Simulation summary

compound  symmetry  case  theory  remark  result
AlSb  F-43m  neutral Sb vacancy, 32-atom cell  DFT-r2SCAN  doubtful  total spin moment m_s of the cell 1 Bohr magnetons
Al2 K2 O7 Sb2  P-3m1  Sn_Sb center, 1 in 4  DFT-PBE  -  total spin moment m_s of the cell 1 Bohr magnetons; highest spin magnetic moment among all atomic sites 0.111 Bohr magnetons